Computed values

We ran r2SCAN meta-GGA on GaIr₅Zr₂ (No. 55) and found that its Ir–Ga nearest-neighbor distance is 2.65 angstrom, its Zr–Ir nearest-neighbor distance is 2.74 angstrom and its Ir–Ir nearest-neighbor distance is 2.75 angstrom.
When Ir-193 Moessbauer spectrometry of IrMoTa₆ (No. 139) is calculated with r2SCAN meta-GGA, the δ(Ir) relative to metallic Ir is 1.22 mm/s.
When Pd₂SiZn (No. 63) is calculated with r2SCAN meta-GGA, the resistivity × MFP, worst axis is 22.7 ×10⁻¹⁶ Ω m².
When Ca₂Ga₅Rh₃ (No. 72) is calculated with r2SCAN meta-GGA, the spectral reflectance R(λ) at 450 nm is 47 %, the spectral reflectance R(λ) at 550 nm is 53 %, the spectral reflectance R(λ) at 633 nm is 57 % and the spectral reflectance R(λ) at 650 nm is 57 %.
When InGaN2 (I-42d) is calculated with r2SCAN meta-GGA, the 4p orbital population per Ga atom (occupied states) is 1.0, the barycentre of the filled part of the Ga 4p band referenced to the valence band edge Ev is -3.48 eV, the 2p orbital population per N atom (occupied states) is 4.2 and the barycentre of the filled part of the N 2p band referenced to the valence band edge Ev is -2.53 eV.
We ran HSE06 hybrid DFT on C₁₆H₁₈NO₃P (No. 2) and found that its theoretical bandgap is 5.1 eV.
We ran r2SCAN+U on CdCl₈In₂Np (No. 10) and found that its mean Bader charge on cadmium atoms is 1.21 e, its mean Bader charge on indium atoms is 0.85 e, its mean Bader charge on neptunium atoms is 2.35 e and its mean Bader charge on chlorine atoms is -0.66 e.
When NpO2I (P21/m) is calculated with r2SCAN+rVV10, the effective hole mass for density of states calculations is 3.8 m_e, the valence band effective density of states Nv at 300 K is 1.9e+20 per cm³ and the ΔE to next VB (same spin) is 0.00 eV.
When SiTa₅ (No. 65) is calculated with r2SCAN meta-GGA, the bulk modulus is 205 GPa.
We ran r2SCAN meta-GGA on CoSe₂Ti₆ (No. 189) and found that its unscreened intraband plasma energy is 2.91 eV, its unscreened plasma energy (minimum over polarisation directions) is 1.55 eV, its lowest plasmon excitation energy is 10.94 eV, its plasmonic figure of merit −ε′/ε″ at 633 nm is 0.16, its solar absorptance of an opaque sample is 41 % and its fraction of daylight transmitted by a 10-nm-thick film is 22 %.
We ran r2SCAN meta-GGA on BiFO₂Zn (No. 99) and found that its formation energy is -1.8 eV atom⁻¹.
When K₄La₃PuS₈ (No. 166) is calculated with r2SCAN+rVV10, the electron eff. mass (ab plane) is 7.6 m_e.
When Ba₂BiCoO₆ (No. 139) is calculated with r2SCAN+U, the G-modulus is 75.6 GPa, the modulus of elasticity is 187 GPa, the Poisson coefficient is 0.24, the ρ_calc is 7.50 g/cm^3, the bulk modulus (K) is 116 GPa and the universal anisotropy factor AU is 0.13.
When Na4PbSi2Te6 (C2) is calculated with r2SCAN+rVV10, the Si–Si nearest-neighbor distance is 2.35 angstrom, the Si–Te nearest-neighbor distance is 2.51 angstrom, the Na–Te nearest-neighbor distance is 3.19 angstrom and the Pb–Te nearest-neighbor distance is 3.25 angstrom.
When C₁₄H₁₃PS (No. 4) is calculated with r2SCAN+rVV10, the 2p orbital population per C atom (occupied states) is 3.1, the 1s orbital population per H atom (occupied states) is 0.7, the barycentre of the filled part of the H 1s band referenced to the valence band edge Ev is -5.59 eV, the 3p orbital population per P atom (occupied states) is 2.6, the 3p orbital population per S atom (occupied states) is 4.7 and the barycentre of the filled part of the S 3p band referenced to the valence band edge Ev is -0.89 eV.
We ran r2SCAN+rVV10 on Ca₂Cl₇Cs₂Rb (No. 139) and found that its electron effective mass m* is 0.46 m_e.
We ran r2SCAN meta-GGA on AlCuYb (No. 189) and found that its unscreened intraband plasma energy is 3.63 eV, its unscreened plasma energy (minimum over polarisation directions) is 3.30 eV, its lowest plasmon excitation energy is 14.16 eV, its plasmonic figure of merit −ε′/ε″ at 633 nm is 0.42, its solar absorptance of an opaque sample is 36 % and its fraction of daylight transmitted by a 10-nm-thick film is 31 %.
We ran r2SCAN meta-GGA on Ag₂PdSr₈ (No. 12) and found that its mean Bader atomic volume of strontium is 35.4 Å^3, its mean Bader atomic volume of palladium is 64.4 Å^3 and its mean Bader atomic volume of silver is 66.4 Å^3.
When K₂O₂₁V₈ (No. 12) is calculated with HSE06 hybrid DFT, the theoretical bandgap is 2.4 eV.
When Ga₃InSn₃ (No. 148) is calculated with r2SCAN meta-GGA, the Ga–Ga nearest-neighbor distance is 2.67 angstrom, the In–Ga nearest-neighbor distance is 2.90 angstrom and the Ga–Sn nearest-neighbor distance is 2.93 angstrom.
We ran r2SCAN+rVV10 on ClSe₂TlU (No. 11) and found that its effective electron mass in the b direction is 3.3 m_e and its electron mass 3° off the [101] direction is 13 m_e.
We ran r2SCAN meta-GGA on UPu4S10 (I4/m) and found that its U–S nearest-neighbor distance is 2.78 angstrom and its Pu–S nearest-neighbor distance is 2.80 angstrom.
We ran r2SCAN meta-GGA on Ag₆F₁₂Mo (No. 148) and found that its N(EF) is 0.39 per eV per atom.
When Ge₂HfO₇Sn (No. 5) is calculated with r2SCAN meta-GGA, the pressure derivative of the band gap is 9.8 meV/GPa, the theoretical dE_g/d ln V is -0.85 eV, the theoretical direct-gap volume deformation potential aV is -0.69 eV and the bulk modulus (K) is 86.7 GPa.
We ran r2SCAN meta-GGA on YPtGe2 (Cmcm) and found that its Y 4d projected DOS at the Fermi level (states/eV per Y atom) is 0.38, its Pt 5d projected DOS at the Fermi level (states/eV per Pt atom) is 0.20, its Ge 4s projected DOS at the Fermi level (states/eV per Ge atom) is 0.048 and its Ge 4p projected DOS at the Fermi level (states/eV per Ge atom) is 0.20.
When AgBr₈Cs₃Mn₂ (No. 164) is calculated with r2SCAN+U+rVV10 shifted to the HSE06 gap, the n(0) is 1.78, the high-frequency relative permittivity is 3.16, the n at 589 nm is 1.82, the zero-frequency electronic birefringence Δn(0) is 0.039, the birefringence at 589 nm is 0.041 and the Abbe's number is 28.
We ran r2SCAN meta-GGA on Ca₂CuZn (No. 123) and found that its formation energy is -0.1 eV atom⁻¹.
When Ag₂BaCa₂In₂ (No. 166) is calculated with r2SCAN meta-GGA, the absorptive part of the interband relative permittivity at 3 eV is 8.5 and the absorptive part of the interband relative permittivity at 5 eV is 4.0.
When AgPd2S4 (Fd-3m) is calculated with r2SCAN meta-GGA, the atomic volume is 19 Å^3/atom.
When GaLiPd (No. 164) is calculated with r2SCAN meta-GGA, the real permittivity ε′ at 633 nm is -13 and the ε2 at 633 nm is 10.
When F₂O₂Rb₃ (No. 71) is calculated with r2SCAN meta-GGA, the principal component of the electric field gradient at the oxygen site is -25.0 ×10²¹ V/m², the asymmetry parameter of the electric field gradient at O is 0.84, the O quadrupolar coupling constant CQ (absolute value) is 15.5 MHz, the position of the highest-frequency peak in the oxygen NQR spectrum is 4.20 MHz, the principal component of the electric field gradient at the fluorine site is -0.10 ×10²¹ V/m² and the asymmetry parameter of the electric field gradient at F is 0.66.
We ran r2SCAN meta-GGA on As₂CoZr₆ (No. 189) and found that its real permittivity ε′ at 633 nm is 1.1 and its ε2 at 633 nm is 20.